DFT results

PBE predicts that PbSi3C2Ge2 (No. 8) has a density of 5.543 g/cm³, a mean distance to the nearest neighbour of 2.113 Å, a lattice constant a of 16.83 Å, a lattice constant b of 3.096 Å, a lattice constant c of 5.335 Å and a β of the conventional cell of 96.77 °. PBE predicts that InBAl2N4 (No. 156) has a density of 4.550 g/cm³, a mean distance to the nearest neighbour of 1.801 Å, a lattice constant a of 3.115 Å, a lattice constant c of 10.23 Å and a mean distance from the B site to its 4 nearest neighbours of 1.778 Å. PBE predicts that PbZnS2 (No. 160) has a density of 5.239 g/cm³, a mean distance to the nearest neighbour of 2.525 Å, a lattice constant a of 3.968 Å, a lattice constant c of 46.95 Å and a mean distance from the Zn site to its 4 nearest neighbours of 2.399 Å. PBE predicts that DyTlSeTe (No. 160) has a density of 7.358 g/cm³, a mean distance to the nearest neighbour of 3.080 Å, a lattice constant a of 4.326 Å, a lattice constant c of 23.95 Å and a mean distance from the Dy site to its 6 nearest neighbours of 3.015 Å. PBEsol gives tiemannite (mercury(II) selenide) a density of 7.999 g/cm³, a mean distance to the nearest neighbour of 2.661 Å, a lattice constant a of 6.146 Å and a mean distance from the Se site to its 4 nearest neighbours of 2.661 Å. In the lab, it shows a density of 8.25 g/cm³ (300 K) and a = 6.085 Å (tiemannite, synthetic, X-ray diffraction). PBE gives KCuCl2 (No. 123) a density of 2.964 g/cm³, a mean distance to the nearest neighbour of 2.878 Å, a lattice constant a of 4.110 Å, a lattice constant c of 5.755 Å and a mean distance from the K site to its 6 nearest neighbours of 2.897 Å. PBEsol gives SnAu (No. 194) a density of 9.735 g/cm³, a mean distance to the nearest neighbour of 2.737 Å, a lattice constant a of 4.741 Å, a lattice constant c of 5.533 Å and a mean distance from the Au site to its 4 nearest neighbours of 2.744 Å. Experimentally, SnAu (P63/mmc) has a = 4.35, c = 5.55 Å (NiAs type (B8)). Experimentally, SnAu (δ, P63/mmc) has a density of 11700 kg/m³. r²SCAN+D3(BJ) gives Ga2NP (No. 38) a density of 4.251 g/cm³, a mean distance to the nearest neighbour of 1.976 Å, a lattice constant a of 6.640 Å, a lattice constant b of 3.504 Å, a lattice constant c of 18.58 Å and a mean distance from the Ga site to its first shell of neighbours of 1.970 Å. PBEsol predicts that KBeN (No. 64) has a density of 2.558 g/cm³, a mean distance to the nearest neighbour of 2.043 Å, a lattice constant a of 9.737 Å, a lattice constant b of 5.753 Å, a lattice constant c of 5.759 Å and a mean distance from the K site to its 11 nearest neighbours of 2.914 Å. LDA gives rock-salt zirconium(III) nitride a density of 7.514 g/cm³, a mean distance to the nearest neighbour of 2.265 Å, a lattice constant a of 4.531 Å and a mean distance from the Zr site to its 6 nearest neighbours of 2.265 Å. Experimentally, it has a density of 7 g/cm³ (ceramic, true specific gravity) and a = 4.56 Å (NaCl type). PBEsol predicts that hexagonal trilithium antimonide (No. 194) has a density of 3.071 g/cm³, a mean distance to the nearest neighbour of 2.681 Å, a lattice constant a of 4.643 Å, a lattice constant c of 8.258 Å and a mean distance from the Sb site to its 11 nearest neighbours of 2.873 Å. When it is measured, the density is 2.98 g/cm³ (α, X-ray density) and a = 4.701, c = 8.309 Å (α, Na3As type, high-temperature modification). PBEsol gives K2AgInBr6 (Fm-3m) a density of 4.086 g/cm³, a mean distance to the nearest neighbour of 2.914 Å, a lattice constant a of 10.82 Å and a mean distance from the K site to its 12 nearest neighbours of 3.827 Å.